Crystal & Space group & System & Theory & Theoretical band gap [eV] & measured \\
\hline
Ba2O3Zn & No. 71 & under uniaxial strain of +1% in the [100] direction & evGW0@r2SCAN & 2.10 & - \\
Mo17O47 & No. 10 & - & PBEsol & 0.00 & - \\
Hg2MgTe6Zn3 & No. 5 & - & r2SCAN & 1.08 & - \\
Co3Zn4 & No. 166 & in the unit cell of Ir3Zn4 & r2SCAN+rVV10 & 0.00 & - \\
K2NbO6Ta & No. 8 & - & DD-r2SCANH & 4.20 & KTa0.5Nb0.5O3 (alloy): band gap 3.6 eV \\
BGa3In4N8 & No. 156 & - & HSE06 & 1.24 & - \\
cubic perovskite sodium tantalate & - & - & r2SCAN & 2.76 & NaTaO3 (perovskite, Pnma): band gap 4.0 eV (powder, solid-state synthesis at 850 °C) \\
ScPbIO6 & P312 & on the lattice of GaPbIO6 & B3LYP & 3.73 & - \\
RuTi3 & No. 225 & P = 2.5 GPa & BEEF-vdW & 0.00 & - \\
Cu2MnRh5 & No. 139 & - & HSEsol & 0.00 & - \\
BiC2La6Sb & No. 225 & - & r2SCAN & 0.00 & - \\
lanthanum tantalate (LaTaO4) & No. 141 & - & EV93 & 4.84 & - \\
ClCsI5Nb & No. 1 & - & HSE06 & 1.25 & - \\
Bi2SSc2Tl2 & No. 139 & - & HSE06 & 0.00 & - \\
Ga7InS3Se5 & No. 156 & - & HSE06+D3 & 1.95 & - \\
Nb2Hf2S7Te & Pm & - & TASK & 0.00 & - \\